monoclinic Y₂SiO₅ [P2₁/c], Cl_{O}, site multiplicity 4, Wyckoff letter e, coordinates 0.11 0.12 0.94 by r²SCAN with HSE06 band edges (remark: further charges may be stable) -> number of unpaired electrons in the +1 charge state 0.00, number of unpaired electrons in the 0 charge state 1, number of unpaired electrons in the -1 charge state 0.00
YAlSe3 [Cmc21] by r²SCAN+rVV10 -> shortest Al–Se bond length 2.34 Å, shortest Y–Se bond length 2.78 Å
tetragonal CuAlSnSe₄ [I4̄], Sn_{Al} by r²SCAN+rVV10 with HSE06 band edges -> (+/-) level relative to the valence band maximum 1.40 eV, (+/-) level's depth below the conduction band minimum 0.19 eV
3R β-CuSCN, Si_{N} by DFT-HSE06 -> (+/0) level relative to the valence band maximum 0.54 eV, donor ionization energy (+/0) 2.88 eV, acceptor ionization energy (0/-) 1.53 eV, (0/-) level's depth below the conduction band minimum 1.89 eV
tetragonal CaAg₄ [I4/m], (101) facet, terminated by half a layer of Ag, with Ca beneath and, on the other side, terminated by half a layer of Ag, with Ag and Ag beneath by DFT-r2SCAN -> average surface energy 0.92 J/m2, mean surface stress (fxx + fyy)/2 (tension positive) 0.8 N/m
wurtzite GaSb [P63mc], Mg on Ga's site by DD-RSH-CAM -> acceptor ionization energy (0/-) 0.02 eV, (0/-) level's depth below the conduction band minimum 0.74 eV
CdS₀.₂₅Se₀.₇₅ [P6₃mc], disordered solid solution by r²SCAN+rVV10 -> cell volume per atom 27.5 Å3/atom
Ba5Ta4O15 [P-3m1], interstitial H by DD-RSH-CAM (remark: further charges may be stable) -> (+/-) level relative to the valence band maximum 5.05 eV, (+/-) level's depth below the conduction band minimum 0.59 eV
rhombohedral Ag₃CuO₂ [R3̄m], (022̄1) facet, O-terminated, with Ag₃Cu beneath, from the bulk band edges by DFT-r2SCAN -> ionization potential (IP) 5.23 eV
triclinic Sc₂S₃ [P1̄], Liᵢ, Δμ at the growth limit of lowest defect ΔHf by r²SCAN with HSE06 band edges -> formation energy at the VBM for charge state +1 -1.80 eV, formation energy at the VBM for charge state 0 0.40 eV
monoclinic BaRh₂Si₉ [C2/c], (021) facet, Si-terminated, with BaRh beneath by DFT-r2SCAN -> Δz of surface Si (positive away from the slab center) -0.51 Å
triclinic La₃Mo₄O₁₆F [P1̄], Mg_{La}, 2i site at (0.22, 0.72, 0.38) by r²SCAN with HSE06 band edges (remark: further charges may be stable) -> number of unpaired electrons in the 0 charge state 1, number of unpaired electrons in the -1 charge state 0.00